{"formula": "SiI* + H* → HI* + Si* on Mo3Si (110), Si-terminated surface", "xc": "harmonic transition-state theory on RPBE//rev-vdW-DF2", "remark": "the path may rise further; only an estimate, as no saddle converged", "base-10 logarithm of the per-site forward rate constant in s⁻¹ at 200 °C and unit coverages": -2.5, "base-10 logarithm of the per-site forward rate constant in s⁻¹ at 300 °C and unit coverages": 0.4, "base-10 logarithm of the per-site forward rate constant in s⁻¹ at 400 °C and unit coverages": 2.4, "log10 k_b (s⁻¹ per site, unit coverages) at 300 °C": 6.0}
{"formula": "splitting of CHNH2* into co-products NH2* and CH* on the (10-11) face of ruthenium", "xc": "harmonic transition-state theory on RPBE//rev-vdW-DF2", "log10 k_f(200 °C) in s⁻¹": 3.8, "log10 k_f(300 °C) in s⁻¹": 5.5, "log10 k_f(400 °C) in s⁻¹": 6.7, "log10 k_b (s⁻¹ per site, unit coverages) at 300 °C": -5.9}
{"formula": "CH3CHCHN(CH2)CH2_ads → CH2CHCHN(CH2)CH2_ads + H_ads on silicon-terminated NiSi2(111)", "xc": "harmonic transition-state theory on r²SCAN+rVV10//rev-vdW-DF2", "remark": "the same calculation in rev-vdW-DF2 missed its lab check on barriers", "log10 k_f(200 °C) in s⁻¹": 0.7, "log10 k_f(300 °C) in s⁻¹": 2.9, "log10 k_f(400 °C) in s⁻¹": 4.4, "log10 k_b (s⁻¹ per site, unit coverages) at 300 °C": 7.4}
{"formula": "splitting of SiH3OC(CH3)(CHC(CH3)(O))* on Mo(321) into co-product adsorbates acetylacetonate (acac*) and SiH3*", "case": "acac: acetylacetonate", "xc": "harmonic transition-state theory on RPBE//rev-vdW-DF2", "remark": "a lower, chelated state may have been missed; it probably has a faster way to split", "log10 k_f(200 °C) in s⁻¹": 8.9, "log10 k_f(300 °C) in s⁻¹": 9.7, "log10 k_f(400 °C) in s⁻¹": 10.2}